Simulation summary

Crystal, Symmetry, Method, Result
Sr12P5N2, C2/m, r2SCAN+rVV10, mean net atomic charge of Sr from Bader analysis 1.27 e; mean net atomic charge of P from Bader analysis -2.21 e; mean net atomic charge of N from Bader analysis -2.03 e
Ba2AgSn, P21/m, r2SCAN, "ε″ (interband, 3 eV) 6.8; ε″ (interband, 5 eV) 4.9"